First-principles data

bare Rh(111), surface Rh atom (bonded to 9 Rh, and to O of the adsorbate; 0.1 Å above the adsorbate-free surface's top heavy atom) beside the adsorbed product of the step MoO2Cl* → MoO2* + Cl* (earlier: MoO2Cl2 dissociates at its bond to Cl), coverage 1.01 per nm² by r2SCAN+rVV10 (remark: the product may have lower forms) → shortest bond length Rh-Rh 2.67 Å, longest bond length Rh-Rh 2.75 Å, bond length Rh-O (to the adsorbate) 2.09 Å
gaseous Ni(CO), name: carbonylnickel by ωB97M-V//ωB97X-D3(BJ) → Ni 3d share of the orbital emptied by vertical ionization 73 %, Ni 4s share of the orbital emptied by vertical ionization 23 %, root-mean-square radius of the orbital emptied by vertical ionization 1.1 Å
polar orthorhombic (Pca21) Hf0.5Zr0.5O2 with Ba on 6.25% of the cation sites and compensating vacancies on 3.12% of the O sites, (001) film at -2% biaxial strain, one quasi-random Hf15Zr15Ba2O62 cell by r²SCAN (remark: not checked against measurements) → mean static permittivity (at fixed strain) 22.5, static permittivity normal to the film (at fixed strain) 25.9, mean optical permittivity 4.83, static permittivity along the long axis a (at fixed strain) 20.0, static permittivity along b (at fixed strain) 21.8, static permittivity along the polar axis c (at fixed strain) 25.9
the hcp Ru(0001) / 7.2 Cl atoms per nm² / CsCl-type RuAl(110) junction, listed from the bottom up, matched at 15:8 surface cells, strained by up to 2%, close-packed rows parallel by RPBE (remark: the same calculation in r2SCAN missed its lab check; an idealized interface; the parted faces rebuild; a lower structure may exist) → work of separation (at the weakest cut) 1.32 J/m²
the aqueous equilibrium [MnF5(H2O)]²⁻ + F⁻ ⇌ [MnF6]³⁻ + H2O by r2SCAN-D4/SMD//B3LYP-D4 with 12 explicit outer waters (remark: the same calculation in ωB97M-V/SMD missed its lab check; the method's mean absolute error on like measurements is 1.9 log units) → log10 of the binding constant at 25 °C -5.3
SiCl2F2* → SiCl2F* + F* on Ru/Si-terminated RuSi(110) with the CsCl structure by harmonic transition-state theory on RPBE//rev-vdW-DF2 (remark: DFT didn't follow the whole path) → log10 of the backward rate constant in s⁻¹ (300 °C, per site at unit coverages) -0.7, log10 of the reaction probability per collision from the gas (300 °C) -17.1
bare CoSi2(111), ending in a Si-Co-Si trilayer, surface Co atom (bonded to 7 Si, and to Al of the adsorbate; 0.6 Å below the adsorbate-free surface's top heavy atom; one of 2 alike) beside reacted AlHMe2 (split into CH3Al (on Co and Si), H (on Co and Si) and CH3 (on Si)), coverage 0.91 per nm² by PBEsol ΔSCF on r2SCAN+rVV10 geometries (remark: its lab check passed, but had no case like this; other products may be lower) → core-level Co 2p3/2 binding-energy shift (relative to the substrate's own line) -0.26 eV
MeSH adsorbed on α-cristobalite SiO2(101) with 2.4 OSiMe3 and 2.4 OH per nm², coverage 0.61 per nm², intact by r2SCAN+rVV10 (remark: distant slab atoms move, so it may depend on the cell's size; one of several forms of this termination) → net Bader charge on the adsorbate 0.05 e, vacuum level shift on adsorption -0.14 eV